## MgMnAl2O6 (No. 146)
r²SCAN+U results
formation energy: -2.85 eV per atom

## NaBa2NCl2 (No. 164)
r²SCAN+rVV10 results
formation energy: -1.82 eV per atom

## BaSiO3 (Pna21)
hybrid DFT (HSE06) results
formation energy: -3.09 eV per atom
experiment: BaSiO3 (P212121): formation enthalpy -1623.6 kJ/mol (298 K)

## ThCuAl (P63mc)
DFT (r2SCAN) results
formation energy: -0.32 eV per atom

## Li2BeGeO4 (Pmn21)
DFT (r2SCAN) results
formation energy: -2.35 eV per atom

## Mn4CN2 (P4/mmm)
DFT (r2SCAN) results
formation energy: -0.36 eV per atom

## Cs3NiCl5 (No. 140)
DFT (PBE) results
formation energy: -1.56 eV per atom

## MgZn3Se4 (No. 115)
DFT (r2SCAN) results
formation energy: -1.00 eV per atom

## NaAg2 (No. 227)
DFT (r2SCAN) results
formation energy: -0.07 eV per atom

## ScAlCO (No. 186)
r²SCAN+rVV10 results
formation energy: -1.96 eV per atom

## FeVMoO7 (P-1)
r²SCAN+U results
formation energy: -1.94 eV per atom

## NbNCl (No. 59)
HSE06+D3 results
formation energy: -1.21 eV per atom